{"compound": "ScPd4Au", "space_group": "F-43m", "method": "WC", "electronic density of states near the Fermi level (within about 0.2 eV) [states/eV per atom]": 0.625}
{"compound": "Hf2Zr2N3", "space_group": "I4/mmm", "method": "r²SCAN+rVV10", "electronic density of states near the Fermi level (within about 0.2 eV) [states/eV per atom]": 0.442}
{"compound": "Ta3MoN2", "space_group": "P3m1", "method": "HSEsol+SOC", "electronic density of states near the Fermi level (within about 0.2 eV) [states/eV per atom]": 0.404}
{"compound": "Co₂TaB₄", "space_group": "Immm, no. 71", "method": "rVV10", "electronic density of states near the Fermi level (within about 0.2 eV) [states/eV per atom]": 0.280}
{"compound": "Sr2BiSb2", "space_group": "Immm", "method": "PBEsol", "electronic density of states near the Fermi level (within about 0.2 eV) [states/eV per atom]": 0.411}
{"compound": "MoTi₂Zr", "space_group": "P4/mmm, no. 123", "method": "vdW-DF3-opt1", "electronic density of states near the Fermi level (within about 0.2 eV) [states/eV per atom]": 1.597, "average electron speed at the Fermi level [10⁵ m/s]": 2.971}
{"compound": "Hg₄AuZr", "space_group": "P6/mmm, no. 191", "method": "PBEsol", "electronic density of states near the Fermi level (within about 0.2 eV) [states/eV per atom]": 0.478, "single-crystal elastic constant C11 [GPa]": 155.9, "single-crystal elastic constant C12 [GPa]": 115.1, "single-crystal elastic constant C13 [GPa]": 61.66, "single-crystal elastic constant C33 [GPa]": 163.4, "single-crystal elastic constant C44 [GPa]": -5.67}
{"compound": "W₅Ti₃", "space_group": "Im3̄m, no. 229", "method": "PBEsol", "electronic density of states near the Fermi level (within about 0.2 eV) [states/eV per atom]": 1.253, "G_Hill [GPa]": 65.61, "Hill-averaged Young's modulus [GPa]": 180.1, "single-crystal elastic constant C11 [GPa]": 322.6, "single-crystal elastic constant C12 [GPa]": 190.6, "single-crystal elastic constant C44 [GPa]": 65.35}
{"compound": "TaW₃", "space_group": "Ama2, no. 40", "method": "HSE06", "remark": "doubtful", "electronic density of states near the Fermi level (within about 0.2 eV) [states/eV per atom]": 0.550}
{"compound": "InGa2PSb2", "space_group": "P3m1", "system": "on the lattice of InGa2PAs2", "method": "PBEsol", "electronic density of states near the Fermi level (within about 0.2 eV) [states/eV per atom]": 0.135}
{"compound": "GaAuMg₆", "space_group": "I4/mmm, no. 139", "method": "HSE06", "electronic density of states near the Fermi level (within about 0.2 eV) [states/eV per atom]": 0.307}
{"compound": "In₄AuCo", "space_group": "P4/mmm, no. 123", "method": "HSE06", "electronic density of states near the Fermi level (within about 0.2 eV) [states/eV per atom]": 0.476}
{"compound": "AgZrTi", "space_group": "I4mm, no. 107", "method": "WC", "electronic density of states near the Fermi level (within about 0.2 eV) [states/eV per atom]": 0.750, "average electron speed at the Fermi level [10⁵ m/s]": 3.143}
{"compound": "NbSi₃C₄", "space_group": "P3m1, no. 156", "method": "MS-PBEl", "electronic density of states near the Fermi level (within about 0.2 eV) [states/eV per atom]": 0.309}
{"compound": "AlGa₂AsSb₂", "space_group": "I4̄m2, no. 119", "system": "-2% uniaxial strain parallel to [110]", "method": "LDA", "electronic density of states near the Fermi level (within about 0.2 eV) [states/eV per atom]": 0.357, "ΔE vs. the undeformed cell [meV per atom]": 2.934, "axial stress under uniaxial loading (tensile positive) [GPa]": -2.170}
{"compound": "Nb4N3", "space_group": "R-3m", "method": "rev-vdW-DF2", "electronic density of states near the Fermi level (within about 0.2 eV) [states/eV per atom]": 0.466}
{"compound": "Pd₂Nb", "space_group": "Immm, no. 71", "method": "PBEsol", "electronic density of states near the Fermi level (within about 0.2 eV) [states/eV per atom]": 0.612, "average electron speed at the Fermi level [10⁵ m/s]": 5.560, "G_Hill [GPa]": 88.53, "Hill-averaged Young's modulus [GPa]": 234.5, "Voigt-Reuss-Hill Poisson ratio ν_VRH": 0.325, "longitudinal sound speed in the polycrystalline material [km s⁻¹]": 5.538}
{"compound": "V2TaMoSi4", "space_group": "Pmm2", "method": "HSE06", "electronic density of states near the Fermi level (within about 0.2 eV) [states/eV per atom]": 0.401}
{"compound": "PbSn₂Si", "space_group": "P6̄m2, no. 187", "system": "-3% [0001] uniaxial strain, lateral dimensions fixed", "method": "mBEEF", "remark": "doubtful", "electronic density of states near the Fermi level (within about 0.2 eV) [states/eV per atom]": 0.144}
{"compound": "NbW3", "space_group": "Immm", "method": "HSE06", "electronic density of states near the Fermi level (within about 0.2 eV) [states/eV per atom]": 0.307, "average electron speed at the Fermi level [10⁵ m/s]": 9.002}
{"compound": "ScCu4In", "space_group": "F-43m", "system": "+0.8% uniaxial strain along [001]", "method": "r²SCAN+rVV10", "electronic density of states near the Fermi level (within about 0.2 eV) [states/eV per atom]": 0.096, "ΔE vs. the undeformed cell [meV per atom]": 0.431, "axial stress under uniaxial loading (tensile positive) [GPa]": 1.227}
{"compound": "ZnNiPdCa₂", "space_group": "Imm2, no. 44", "system": "+3% (001) biaxial strain, out-of-plane dimension fixed", "method": "r2SCAN", "electronic density of states near the Fermi level (within about 0.2 eV) [states/eV per atom]": 0.472, "ΔE vs. the undeformed cell [meV per atom]": 15.04, "mean in-plane normal stress in the tension-positive convention [GPa]": 3.790}
{"compound": "YPtAs", "space_group": "P-6m2", "method": "PBEsol", "electronic density of states near the Fermi level (within about 0.2 eV) [states/eV per atom]": 0.399, "average electron speed at the Fermi level [10⁵ m/s]": 5.431, "G_Hill [GPa]": 47.24, "Hill-averaged Young's modulus [GPa]": 125.5, "single-crystal elastic constant C11 [GPa]": 238.9, "single-crystal elastic constant C12 [GPa]": 158.2}
{"compound": "AlZn₂Nb", "space_group": "P4/mmm, no. 123", "method": "r2SCAN", "electronic density of states near the Fermi level (within about 0.2 eV) [states/eV per atom]": 0.216, "average electron speed at the Fermi level [10⁵ m/s]": 7.126, "polarization-averaged intraband plasma energy [eV]": 4.882, "unscreened plasma energy in the basal plane [eV]": 4.919, "c-axis unscreened plasma energy [eV]": 4.808, "product of resistivity and electron mean free path, averaged over directions [10⁻¹⁶ Ω m²]": 17.96}
{"compound": "Al₅PtCu₄", "space_group": "P4/mmm, no. 123", "method": "PBEsol", "electronic density of states near the Fermi level (within about 0.2 eV) [states/eV per atom]": 0.248}
{"compound": "Al₂NiIr₂FeTi₂", "space_group": "P4̄m2, no. 115", "method": "LDA", "electronic density of states near the Fermi level (within about 0.2 eV) [states/eV per atom]": 0.572}
{"compound": "PtAu", "space_group": "Pm-3m", "method": "AM05", "electronic density of states near the Fermi level (within about 0.2 eV) [states/eV per atom]": 0.763, "average electron speed at the Fermi level [10⁵ m/s]": 4.782}
{"compound": "Fe3Si", "space_group": "Fm-3m", "system": "-3.6% uniaxial strain along [110], other dimensions held", "method": "rMS-RPBEl", "electronic density of states near the Fermi level (within about 0.2 eV) [states/eV per atom]": 0.812, "average electron speed at the Fermi level [10⁵ m/s]": 2.226, "spin polarization P close to the Fermi level [%]": 12.49, "maximum site-projected spin moment [μ_B]": 2.514, "axial stress under uniaxial loading (tensile positive) [GPa]": -17.16, "lab value": "unstrained Fe3Si (DO3, Fm-3m): ordered moment = 2.3 μB (for Fe, B site, neutron diffraction)"}
{"compound": "NiPt", "space_group": "Pm-3m", "method": "LAK", "electronic density of states near the Fermi level (within about 0.2 eV) [states/eV per atom]": 1.551}
{"compound": "Fe₅W₃", "space_group": "P4/mmm, no. 123", "system": "P = 3 GPa", "method": "PBEsol", "electronic density of states near the Fermi level (within about 0.2 eV) [states/eV per atom]": 0.812, "spin polarization P close to the Fermi level [%]": 3.67, "maximum site-projected spin moment [μ_B]": 1.988}
{"compound": "TiScP₂", "space_group": "I4₁/amd, no. 141", "system": "constrained to the ScHfP₂ lattice", "method": "MVS", "electronic density of states near the Fermi level (within about 0.2 eV) [states/eV per atom]": 0.472}
{"compound": "GaSr₂O₄", "space_group": "I4/mmm, no. 139", "method": "PBEsol", "remark": "doubtful: the average over energy may be far from the value at the Fermi level itself, and can even change the other way", "electronic density of states near the Fermi level (within about 0.2 eV) [states/eV per atom]": 1.354}